Calculations on the recoil ejection of F from the surface of initially clean Al(110) with 4.4 F atoms added per nm² (8.506 eV F recoil perpendicular to and away from the surface, outermost site, 1 F–Al surface bond, cell area 0.90 nm², 0 K, one run) with r2SCAN molecular dynamics yield a magnetisation integrated within the F's atomic spheres at t = 6.01 fs of 0.00 μB, a magnetisation integrated within the F's atomic spheres at t = 13.02 fs of 0.00 μB, a magnetisation integrated within the F's atomic spheres at t = 20.02 fs of 0.00 μB, a magnetisation integrated within the F's atomic spheres at t = 30.24 fs of 0.36 μB, a magnetisation integrated within the F's atomic spheres at t = 42.34 fs of 0.44 μB and a magnetisation integrated within the F's atomic spheres at t = 55.81 fs of 0.50 μB.